Computed values

monoclinic As2Te3, Cu-for-Te substitution (CuTe) (site 3 of 3), 1-in-18 replacement by vdW-DF2 => calculated largest gap near EF 0.371 eV, calculated energy gap between occupied and unoccupied states 0.000 eV; vs expt.: undoped As2Te3 (C2/m): band gap 1.0 eV (298 K)
Mg3MoO6 (R3, #146), Sb-for-Mg substitution (SbMg) (site 1 of 3), 1-in-21 replacement by DFT-PBEsol (remark: doubtful: the cell isn't fully relaxed) => total spin magnetic moment of the cell 1 μB, largest on-site spin moment 0.093 μB